## TaP (I4₁md, #109), freestanding (001) thin film (t = 1.71 nm), 12 atomic layers thick, inequivalent surfaces, Ta termination on top
PBEsol on rescaled r2SCAN geometries results
remark: this method missed its lab check on elements' work functions
electron work function W, mean of the top and bottom sides: 4.93 eV

## gas-phase dissociation GaMe2(OPh) → GaMe(OPh) + CH3
PBE0-D3(BJ)//ωB97X-D3(BJ) results
remark: not checked against measurements
BDE at 0 K: 3.12 eV

## reaction SiCl₃F(a) → SiCl₂F(a) + Cl(a) on δ-Ni₂Si(100), Ni termination, b < a < c axis convention
r2SCAN+rVV10//rev-vdW-DF2 results
remark: the same calculation in rev-vdW-DF2 missed its lab check
E_TS − E_IS, with the adsorbed reactant as initial state: 0.38 eV
transition-state energy referenced to the vapor-phase reactant: -0.70 eV

## TiN(001)/amorphous HfO₂/TiN(001) with an excess of 5.2 O atoms nm⁻², N atom (bonded to 4 Ti at 1.98 to 2.07 Å; 2.2 Å from the defect's centre; in the electrode's outer plane) at a Ti vacancy (in the electrode's outer plane) in a stack
r2SCAN ΔSCF results
remark: atoms' shifts narrowly missed their lab check; one small model of the interface; the stack has a lower, rebuilt form; atoms move off their sites
N 1s binding energy relative to the Fermi level, calibrated to one measured line: 395.88 eV
N 1s BE shift vs. the mean BE inside the defect-free electrode: -1.41 eV

## O in place of one Sc atom 0.2 Å below the Al/Sc-terminated Al3Sc(111) surface, O relaxes off the site
rev-vdW-DF2 results
remark: metastable, as a structure with a displaced host atom lies lower
height of O relative to the top atomic plane of the clean surface: -0.27 Å
displacement Δr of O from its nominal lattice site: 1.87 Å
O–Al nearest-neighbour distance: 1.81 Å
net Bader charge of O: -1.76 e
largest shift in a host atom's position: 0.37 Å

## gaseous MnCp(CO)2(NCMe), NCMe: acetonitrile
ωB97M-V//PBE0-D3(BJ) results
ground-state multiplicity: 1

## gas-phase reaction In(OtBu)3 → In(OtBu)2 + OtBu
r2SCAN-D4//PBE0-D3(BJ) results
remark: not checked against measurements
DH_298 (bond dissociation enthalpy): 279.8 kJ mol⁻¹

## hydroxylated α-cristobalite SiO₂(101) (single silanols, 4.9 OH/nm²), Hf atom (in Cl2HHfO2; bonded to 2 O and 2 Cl, and to 2 O of the surface) of the adsorbed product of the step O-HfCl3* + H2O2 → O-HfCl2(OOH)* + HCl (earlier: HfCl4 binds at O-H and loses Cl as HCl), θ = 0.61 nm⁻²
r2SCAN+rVV10 results
remark: the product may have lower forms
Δz above the uppermost heavy atom of the adsorbate-free surface: 1.2 Å